{"formula": "YCuS2", "sg": "P212121", "case": "(001) surface, 12.4 Å film", "xc": "r²SCAN+D3(BJ)-ATM", "γ_surf [J m⁻²]": 0.76}